First-principles data

hexagonal MoFeCo2P2 [P-62m, #189] / GGA-PBE / cell parameter a: 5.769 Å / c-axis length: 7.220 Å / crystallographic density D_x: 7.940 g/cc / mean nearest-neighbour distance: 2.247 Å / distance from phosphorus to the closest atom in its first coordination shell: 2.179 Å / first-shell P bond distance (max.): 2.587 Å
monoclinic MgCdZn2O4 [Cm, #8], ε_biax = -2% in the (001) plane / GGA-PBE / cell parameter a: 12.02 Å / unit-cell parameter b: 3.304 Å / c-axis length: 5.907 Å / crystallographic density D_x: 5.242 g/cc / mean nearest-neighbour distance: 2.007 Å / distance from cadmium to the closest atom in its first coordination shell: 2.166 Å
W3O5Se4 [Amm2] / rev-vdW-DF2 / cell parameter a: 3.761 Å / unit-cell parameter b: 7.578 Å / c-axis length: 18.84 Å / crystallographic density D_x: 5.861 g/cc / mean nearest-neighbour distance: 2.030 Å / distance from tungsten to the closest atom in its first coordination shell: 1.741 Å
orthorhombic Na3BiO4 [Cmmm, #65], ε_biax = -0.8% in the (001) plane / GGA-PBEsol / cell parameter a: 6.659 Å / unit-cell parameter b: 9.331 Å / c-axis length: 3.321 Å / crystallographic density D_x: 5.504 g/cc / mean nearest-neighbour distance: 2.215 Å / distance from sodium to the closest atom in its first coordination shell: 2.339 Å
orthorhombic TaMo3S8 [Imm2, #44], ε_biax = -1.5% in the (010) plane / r2SCAN+D3(BJ) / cell parameter a: 3.165 Å / unit-cell parameter b: 24.51 Å / c-axis length: 5.486 Å / crystallographic density D_x: 5.658 g/cc / mean nearest-neighbour distance: 2.401 Å / distance from tantalum to the closest atom in its first coordination shell: 2.421 Å
trigonal Ag2Sn3 [P-3m1, #164] / GGA-PBE / cell parameter a: 4.666 Å / c-axis length: 6.698 Å / crystallographic density D_x: 7.519 g/cc / mean nearest-neighbour distance: 2.917 Å
hexagonal dinickel germanide [P6_3/mmc, #194], P = 6 GPa / r²SCAN / cell parameter a: 3.947 Å / c-axis length: 4.975 Å / crystallographic density D_x: 9.400 g/cc / mean nearest-neighbour distance: 2.349 Å / distance from nickel to the closest atom in its first coordination shell: 2.279 Å / first-shell Ni bond distance (max.): 2.596 Å [experimental value: Ni2Ge (NiAs type, P63/mmc) at ambient pressure: a = 3.95, c = 5.04 Å]
trigonal Sc2InN3 [P-3m1, #164] / DFT-LDA / cell parameter a: 3.186 Å / c-axis length: 15.51 Å / crystallographic density D_x: 6.008 g/cc / mean nearest-neighbour distance: 2.240 Å